DFT results

## orthorhombic La1 Si2 Y1 in Amm2
r²SCAN results
formation enthalpy: -0.81 eV per atom

## WReSe4 in Pmmn
HSE06+D3(BJ) results
remark: doubtful: it includes the strain energy of another functional's geometry
formation enthalpy: -0.38 eV per atom

## tetragonal Ge1 Ru3 Si2 in P4/mmm
GGA-PBEsol results
formation enthalpy: -0.57 eV per atom

## Sr2Cu3O5 in Cmmm
BLYP results
remark: doubtful: it includes the strain energy of another functional's geometry
formation enthalpy: -1.63 eV per atom

## monoclinic In2 O3 in C2/m
SevenNet-0 (machine-learned potential) results
formation enthalpy: -1.55 eV per atom
expt.: In2 O3 (cubic, Ia-3): formation enthalpy -925.79 kJ/mol (298.15 K)

## tetragonal Au4 Ti1 in I4/m
SOGGA results
remark: doubtful: it includes the strain energy of another functional's geometry
formation enthalpy: -0.32 eV per atom

## Rb2RhF6 in P-3m1
HSE results
remark: doubtful: it includes the strain energy of another functional's geometry
formation enthalpy: -2.35 eV per atom

## triclinic Cu1 O4 Sr1 in P-1
GGA-PBEsol results
remark: doubtful: it relaxed to a cell whose proportions differ from the given one's by over 8%
formation enthalpy: -1.25 eV per atom

## orthorhombic Ge4 Y3 in Cmcm
DFT-LDA results
remark: doubtful: it includes the strain energy of another functional's geometry
formation enthalpy: -0.90 eV per atom

## PdSe2 in Pa-3
HSE results
formation enthalpy: -0.28 eV per atom

## monoclinic Nb3 Re1 Se8 in Cm
HSE06+D3(BJ) results
remark: doubtful: it includes the strain energy of another functional's geometry
formation enthalpy: -0.87 eV per atom

## Ti5S4 in I4/m
HSE results
remark: doubtful: it includes the strain energy of another functional's geometry
formation enthalpy: -1.38 eV per atom